Calculations on ordered Ga1.75Al0.25O3 (space group P-1, no. 2) with r2SCAN yield a hole mass (at 38° from the normal to the ab plane) of 2.7 m_e, a hole mass (at 11° from a) of 4.3 m_e and a hole mass (at 45° from c) of 9.6 m_e.

Calculations on Cs2IrO2Cl4 (space group I4/mmm, no. 139) with r2SCAN+rVV10 yield a hole mass (in the ab plane) of 20 m_e and a hole mass (along c) of 36 m_e.

With r2SCAN+U+rVV10, we obtain for RbLaCo2Cl8 (space group R-3) a hole mass (in the ab plane) of 5.5 m_e.

Calculations on magnesium vanadium oxide (MgV5O12) (space group P1, no. 1) with r2SCAN+U yield a hole mass (along b) of 3.6 m_e and a hole mass (at 14° from a) of 8.9 m_e.

Calculations on Sc(SeH)Se (space group Pmn21, no. 31) with r2SCAN+rVV10 yield a hole mass (along a) of 0.22 m_e, a hole mass (along c) of 0.58 m_e and a hole mass (along b) of 2.0 m_e.

Calculations on barium bismuth sulfide (Ba2Bi2S5) (space group C2/m, no. 12) with r2SCAN+rVV10 yield a hole mass (along c) of 0.24 m_e, a hole mass (along b) of 0.47 m_e and a hole mass (normal to the bc plane) of 13 m_e.

Calculations on BiBO3 (space group P2/c, no. 13) with r2SCAN yield a hole mass (at 20° from [10−1]) of 0.46 m_e, a hole mass (along [101]) of 2.1 m_e and a hole mass (along b) of 5.3 m_e.

With r2SCAN, we obtain for SrAcScO4 (space group I4mm) a hole mass (in the ab plane) of 4.0 m_e and a hole mass (along c) of 1.0 m_e.

Calculations on LiVI4 (space group P-1) with r2SCAN+U+rVV10 yield a hole mass (along a) of 0.51 m_e, a hole mass (at 3° from the normal to the ac plane) of 2.9 m_e and a hole mass (at 3° from c) of 17 m_e.

Calculations on BaAgSeBr (space group R-3m, no. 166) with r2SCAN+rVV10 yield a hole mass (in the ab plane) of 1.6 m_e and a hole mass (along c) of 16 m_e.

Measurements on Si (phase not stated) find a hole mass of 0.16 m_e (lowest hole mass). With r2SCAN, we obtain for type-V clathrate Si (space group P63/mmc, no. 194) a hole mass (in the ab plane) of 1.9 m_e and a hole mass (along c) of 0.73 m_e.

With r2SCAN+rVV10, we obtain for copper tin chloride (Cu2Sn2Cl7) (space group C2/m, no. 12) a hole mass (at 7° from [10−1]) of 1.5 m_e, a hole mass (at 25° from the normal to the ab plane) of 4.3 m_e and a hole mass (along b) of 5.0 m_e.

Calculations on C22H30N4O6 (space group P-1, no. 2) with r2SCAN+rVV10 yield a hole mass (along a) of 0.63 m_e.

With r2SCAN, we obtain for Ag3Sc3TiS8 (space group R-3m) a hole mass (in the ab plane) of 0.63 m_e and a hole mass (along c) of 0.66 m_e.

Calculations on Cr3SeBr7 (space group P3m1, no. 156) with r2SCAN+U+rVV10 yield a hole mass (in the ab plane) of 4.9 m_e and a hole mass (along c) of 3.1 m_e.

Calculations on thallium indium aluminum chloride (TlInAl2Cl8) (space group R-3, no. 148) with r2SCAN+rVV10 yield a hole mass (in the ab plane) of 5.9 m_e and a hole mass (along c) of 2.6 m_e.